DFT results

clean (110) surface of tungsten, reaction Hf(NMe2)4 → Hf(NMe2)3* + NMe2* (Hf(NMe2)4 = tetrakis(dimethylamido)hafnium), 1.13 nm² periodic slab model / r2SCAN+rVV10 (remark: this method missed its lab check on barriers; a higher saddle may lie on the way) / activation barrier (from the adsorbed state): 0.43 eV / transition-state energy (relative to the separated reactants): -3.58 eV
single Mg atom on freestanding 1T-SnS2 monolayer with two S vacancies at nearest sites on opposite faces / RPBE on r2SCAN+rVV10 geometries (remark: not checked against measurements; may not be converged) / barrier to pass through the sheet from its deepest site: 2.63 eV
borophosphosilicate glass with three B and two P to 14 Si (modelled as Si28B6P4O75), reaction Si-O + H2 → Si-H + H-O of one molecule with one Si-O bond, at one 1.61 Å bond picked for a low transition state, with the attacked Si bonded to 4 O, and the leaving O to 2 Si at an angle of 149° to the bond / r2SCAN on r2SCAN+rVV10 geometries (remark: the same calculation in r2SCAN+rVV10 missed its lab check on reaction energies; the glass is a bond-switching model) / reaction energy (from the free gas and the empty glass, negative if favourable): 1.00 eV
the reaction tmm* → CH2C(CH)CH2* + H* on Ru(10-11), tmm: trimethylenemethane / harmonic transition-state theory on optB88-vdW//rev-vdW-DF2 (remark: the same calculation in rev-vdW-DF2 missed its lab check on barriers) / log10 of the forward rate constant in s⁻¹ (200 °C): 8.5 / log10 of the forward rate constant in s⁻¹ (300 °C): 9.3 / log10 of the forward rate constant in s⁻¹ (400 °C): 9.9 / log10 of the backward rate constant in s⁻¹ (300 °C, per site at unit coverages): 7.9
amorphous SiO2 with 4.1 OH per nm², O atom (in a molecule with no bond to the surface; bonded to H and C; accepting an H bond from O, donating an H bond to O) of intact adsorbed iPrOH, coverage 0.69 per nm² / r2SCAN ΔSCF on r2SCAN+rVV10 geometries (remark: its lab check passed, but had no case like this; one small patch, and a learned potential made the glass; the surface is metastable, as it has a lower form) / core-level O 1s binding energy (from the vacuum level of the adsorbate-free surface, calibrated to one measured line): 538.30 eV / core-level O 1s binding-energy shift (relative to the substrate's own line): 0.10 eV / initial-state part of the O 1s shift (relative to the substrate's own line): -0.16 eV / final-state (screening) part of the O 1s shift (relative to the substrate's own line): 0.26 eV
am-InGaZnO4, H atom (neighbours Zn at 1.74 Å (which has 3 O), In at 1.83 Å (4 O); nearest O at 2.73 and 2.77 Å) at an O vacancy holding one H (charge +1; as H on metal; the missing O was bonded to 3 In and 1 Zn; nearest metals Zn at 1.9 Å, In at 2.0 Å, In at 2.4 Å, In at 2.4 Å and Ga at 3.5 Å) / LAK on r2SCAN geometries (remark: such values missed their lab check, which had only other elements; a learned potential made the glass) / quadrupole coupling C_Q of ²H: 0.052 MHz / field-gradient asymmetry η: 0.58
free-standing (100) slab of nonpolar orthorhombic (Pbcn) ZrO2 with 6 cation layers, clean surfaces, biaxial strain ε = +1.5%, indices of the 5.0 × 5.6 × 5.2 Å bulk cell / r2SCAN+rVV10 (remark: not checked against measurements; the Pbcn crystal isn't quite a minimum) / surface energy (mean of both faces, relative to the equally strained crystal): 2.12 J/m2 / energy relative to the bulk monoclinic (P21/c) phase without strain: 807.8 meV per cation / magnitude of the difference between its faces' vacuum levels: 0.00 eV
Al7GaN8 (Cm, monoclinic), tantalum on the aluminum site, atomically ordered alloy, substitution at the 4b Wyckoff site, 4 neighbouring N atoms, average site–N distance 1.89 Å / DD-RSH-CAM / highest stable charge: 2 e
tetragonal P42/nmc ZrO2 with Gd substituting 6.25% of the cation sites and charge-compensating vacancies on 1.56% of the O sites, zero pressure, one Zr30Gd2O63 SQS / DFT-LDA (remark: not checked against measurements) / shortest edge of the pseudocubic cell: 5.049 Å / middle edge of the pseudocubic cell: 5.061 Å / longest edge of the pseudocubic cell: 5.099 Å
bixbyite In2O3 (Ia-3), P on O's site, net spin 1 μB at charge +4 and 0 μB at charge +3 / HISS (remark: it has rearranged away from the named sites; one charge is never the lowest (negative U)) / mass-weighted displacement ΔQ between the charge states (+4/+3): 8.97 amu^½ Å / largest displacement of an atom between the charge states (+4/+3): 0.74 Å
fluorinated α-Al2O3(0001), with 15.3 F per nm², reaction Al* + 3 F* + Si(CH3)3(OCH3)(g) → Al vacancy + AlF2(OCH3)(g) + SiF(CH3)3(g) at a top Al atom (originally bonded to 3 O and 3 F), 1.37 nm² cell / ωB97M-V//r2SCAN+rVV10 (remark: r2SCAN+rVV10 missed its lab check on which materials etch) / overall reaction energy per atom removed: 4.62 eV
lithium interstitial in amorphous ZnSnO3, Fermi energy at midgap / PBEsol on r2SCAN geometries (remark: not checked against measurements; a learned potential made the glass) / most stable charge state: 1 e
gaseous ReI3⁻, sextet, anion of: rhenium triiodide / ωB97X-D3(BJ) / harmonic wavenumber (mode 1 of 6 in ascending order): 21 cm-1 / harmonic wavenumber (mode 2 of 6 in ascending order): 21 cm-1 / harmonic wavenumber (mode 3 of 6 in ascending order): 42 cm-1 / harmonic wavenumber (mode 4 of 6 in ascending order): 148 cm-1 / harmonic wavenumber (mode 5 of 6 in ascending order): 186 cm-1 / harmonic wavenumber (mode 6 of 6 in ascending order): 188 cm-1
zinc-blende BP (F-43m), interstitial Zn, with the pure elements as reservoirs / r2SCAN with HSE06 band edges (remark: a lower state may be missing; not checked against measurements) / formation energy with Fermi level in mid gap: 6.17 eV / most stable charge with Fermi level in mid gap: 2 e
Ti (single atom) / free-standing 1L h-BN with one V_B / rev-vdW-DF2 on r2SCAN+rVV10 geometries (remark: the same calculation in r2SCAN+rVV10 missed its lab check) / binding energy (at its deepest site, against the free atom, positive if bound): 11.81 eV / energy relative to the free atom (at the transition state for passing through): -10.58 eV / energy relative to an adatom on the pristine sheet (at its deepest site): -10.90 eV / energy relative to an adatom on the pristine sheet (at the transition state for passing through): -9.67 eV
one N2 molecule on free-standing graphene with a ten-atom hole (two fused rings) whose 8 rim atoms each carry one H, at the transition state for passing through / r2SCAN+rVV10 (remark: within the noise) / harmonic wavenumber of the guest with the sheet held still (4th highest mode): 93 cm-1 / harmonic wavenumber of the guest with the sheet held still (5th highest mode, negative if imaginary): -20 cm-1 / imaginary wavenumber along the path with the sheet held still: 56 cm-1